## gas-phase ion-pair formation e⁻ + InCl3(NMe3) → InCl3⁻ + NMe3⁺ + e⁻
B2GP-PLYP-D3(BJ)//ωB97X-D3(BJ) results
remark: not checked against measurements
thermodynamic threshold (T = 0 K): 6.95 eV

## self-trapped holes (a peroxide at charge +2) in amorphous In-Zn oxide (In:Zn = 2:1), on atoms within a few Å of an O site at the top of the valence band, originally bonded to Zn at 1.91 Å, Zn at 2.13 Å, In at 2.14 Å, In at 2.18 Å, Fermi level at the conduction band minimum, against the perfect film
HSE06 (relaxed in HSE06) results
remark: a learned potential made the glass; not checked against measurements, and a related check on crystals missed; one site in one model; includes a lasting rearrangement of the glass
E^f (q = +2): 1.99 eV